Ag3Br2Cl2 (P-1); r2SCAN+rVV10; Ag 4d partial density of states at the Fermi level per eV per Ag atom: 0.25; Br 4p partial density of states at the Fermi level per eV per Br atom: 0.34; Cl 3p partial density of states at the Fermi level per eV per Cl atom: 0.22
orthorhombic Sr2Pd5Ge3 (Ibam); DFT-r2SCAN; Sr 4d partial density of states at the Fermi level per eV per Sr atom: 0.37; Pd 4d partial density of states at the Fermi level per eV per Pd atom: 0.28; Ge 4s partial density of states at the Fermi level per eV per Ge atom: 0.067; Ge 4p partial density of states at the Fermi level per eV per Ge atom: 0.59
V2MoCr (F-43m); DFT-r2SCAN; V 3d partial density of states at the Fermi level per eV per V atom: 1.00; Mo 4d partial density of states at the Fermi level per eV per Mo atom: 0.38; Cr 3d partial density of states at the Fermi level per eV per Cr atom: 0.67
triclinic TlPa2Cl8 (P-1); r2SCAN+rVV10; Tl 6s partial density of states at the Fermi level per eV per Tl atom: 0.00; Tl 6p partial density of states at the Fermi level per eV per Tl atom: 0.019; Pa 6d partial density of states at the Fermi level per eV per Pa atom: 0.043; Pa 5f partial density of states at the Fermi level per eV per Pa atom: 1.81; Cl 3p partial density of states at the Fermi level per eV per Cl atom: 0.016
half-Heusler CoMnTe; DFT-r2SCAN; Co 3d partial density of states at the Fermi level per eV per Co atom: 0.74; Mn 3d partial density of states at the Fermi level per eV per Mn atom: 0.18; Te 5s partial density of states at the Fermi level per eV per Te atom: 0.024; Te 5p partial density of states at the Fermi level per eV per Te atom: 0.21
trigonal AsP (P-3m1); r2SCAN+rVV10; As 4s partial density of states at the Fermi level per eV per As atom: 0.009; As 4p partial density of states at the Fermi level per eV per As atom: 0.043; P 3p partial density of states at the Fermi level per eV per P atom: 0.050
tetragonal La5Ga2Bi (I4/mcm); DFT-r2SCAN; La 5d partial density of states at the Fermi level per eV per La atom: 0.84; La 4f partial density of states at the Fermi level per eV per La atom: 0.083; Ga 4s partial density of states at the Fermi level per eV per Ga atom: 0.015; Ga 4p partial density of states at the Fermi level per eV per Ga atom: 0.28; Bi 6s partial density of states at the Fermi level per eV per Bi atom: 0.009; Bi 6p partial density of states at the Fermi level per eV per Bi atom: 0.11
Ta2Ni5 (Ibam); DFT-r2SCAN; Ta 5d partial density of states at the Fermi level per eV per Ta atom: 1.15; Ni 3d partial density of states at the Fermi level per eV per Ni atom: 0.68
orthorhombic VCrPt2 (Cmmm); DFT-r2SCAN; V 3d partial density of states at the Fermi level per eV per V atom: 1.80; Cr 3d partial density of states at the Fermi level per eV per Cr atom: 0.74; Pt 5d partial density of states at the Fermi level per eV per Pt atom: 0.29
monoclinic TiTa2W2Mo4 (C2/m); DFT-r2SCAN; Ti 3d partial density of states at the Fermi level per eV per Ti atom: 0.54; Ta 5d partial density of states at the Fermi level per eV per Ta atom: 0.35; W 5d partial density of states at the Fermi level per eV per W atom: 0.38; Mo 4d partial density of states at the Fermi level per eV per Mo atom: 0.39
tetragonal Mg2NiSn2 (I4_1/amd); DFT-r2SCAN; Ni 3d partial density of states at the Fermi level per eV per Ni atom: 0.42; Sn 5s partial density of states at the Fermi level per eV per Sn atom: 0.061; Sn 5p partial density of states at the Fermi level per eV per Sn atom: 0.57
Cs2Pa3OsO12 (R-3m); DFT-r2SCAN; Pa 6d partial density of states at the Fermi level per eV per Pa atom: 0.028; Pa 5f partial density of states at the Fermi level per eV per Pa atom: 0.069; Os 5d partial density of states at the Fermi level per eV per Os atom: 1.05; O 2p partial density of states at the Fermi level per eV per O atom: 0.088
orthorhombic CaYRh2Ga (Imm2); DFT-r2SCAN; Ca 3d partial density of states at the Fermi level per eV per Ca atom: 0.18; Y 4d partial density of states at the Fermi level per eV per Y atom: 0.60; Rh 4d partial density of states at the Fermi level per eV per Rh atom: 0.33; Ga 4s partial density of states at the Fermi level per eV per Ga atom: 0.037; Ga 4p partial density of states at the Fermi level per eV per Ga atom: 0.48
monoclinic Ca3Cu2Ge4 (C2/m); DFT-r2SCAN; Ca 3d partial density of states at the Fermi level per eV per Ca atom: 0.29; Cu 3d partial density of states at the Fermi level per eV per Cu atom: 0.15; Ge 4s partial density of states at the Fermi level per eV per Ge atom: 0.028; Ge 4p partial density of states at the Fermi level per eV per Ge atom: 0.44
orthorhombic ScHf2Cu4Ge4 (Immm); DFT-r2SCAN; Sc 3d partial density of states at the Fermi level per eV per Sc atom: 0.67; Hf 5d partial density of states at the Fermi level per eV per Hf atom: 0.69; Cu 3d partial density of states at the Fermi level per eV per Cu atom: 0.077; Ge 4s partial density of states at the Fermi level per eV per Ge atom: 0.015; Ge 4p partial density of states at the Fermi level per eV per Ge atom: 0.15
Th2Ni17 (P63/mmc); DFT-r2SCAN; Th 6d partial density of states at the Fermi level per eV per Th atom: 0.31; Th 5f partial density of states at the Fermi level per eV per Th atom: 0.11; Ni 3d partial density of states at the Fermi level per eV per Ni atom: 1.08
monoclinic Mg2Au2Ga3 (C2/m); DFT-r2SCAN; Au 5d partial density of states at the Fermi level per eV per Au atom: 0.080; Ga 4s partial density of states at the Fermi level per eV per Ga atom: 0.076; Ga 4p partial density of states at the Fermi level per eV per Ga atom: 0.33
tetragonal PdAuGa4 (I4_1/amd); DFT-r2SCAN; Pd 4d partial density of states at the Fermi level per eV per Pd atom: 0.18; Au 5d partial density of states at the Fermi level per eV per Au atom: 0.085; Ga 4s partial density of states at the Fermi level per eV per Ga atom: 0.11; Ga 4p partial density of states at the Fermi level per eV per Ga atom: 0.32
monoclinic Nb5V (C2/m); DFT-r2SCAN; Nb 4d partial density of states at the Fermi level per eV per Nb atom: 1.00; V 3d partial density of states at the Fermi level per eV per V atom: 1.01
orthorhombic Ti7As2S2 (Imm2); DFT-r2SCAN; Ti 3d partial density of states at the Fermi level per eV per Ti atom: 0.75; As 4s partial density of states at the Fermi level per eV per As atom: 0.006; As 4p partial density of states at the Fermi level per eV per As atom: 0.066; S 3p partial density of states at the Fermi level per eV per S atom: 0.034
orthorhombic CaAu2Zn5 (Immm); DFT-r2SCAN; Ca 3d partial density of states at the Fermi level per eV per Ca atom: 0.49; Au 5d partial density of states at the Fermi level per eV per Au atom: 0.055; Zn 3d partial density of states at the Fermi level per eV per Zn atom: 0.006
tetragonal MnPd9Ag2 (P4/mmm); DFT-r2SCAN; Mn 3d partial density of states at the Fermi level per eV per Mn atom: 0.12; Pd 4d partial density of states at the Fermi level per eV per Pd atom: 0.97; Ag 4d partial density of states at the Fermi level per eV per Ag atom: 0.070
tetragonal Ni12Ga3As (P4/mmm); DFT-r2SCAN; Ni 3d partial density of states at the Fermi level per eV per Ni atom: 0.57; Ga 4s partial density of states at the Fermi level per eV per Ga atom: 0.071; Ga 4p partial density of states at the Fermi level per eV per Ga atom: 0.088; As 4s partial density of states at the Fermi level per eV per As atom: 0.009; As 4p partial density of states at the Fermi level per eV per As atom: 0.11
orthorhombic EuYbInS4 (Pnma); r2SCAN+rVV10; Eu 5d partial density of states at the Fermi level per eV per Eu atom: 0.033; Eu 4f partial density of states at the Fermi level per eV per Eu atom: 3.97; Yb 5d partial density of states at the Fermi level per eV per Yb atom: 0.018; Yb 4f partial density of states at the Fermi level per eV per Yb atom: 3.89; In 5s partial density of states at the Fermi level per eV per In atom: 0.009; In 5p partial density of states at the Fermi level per eV per In atom: 0.012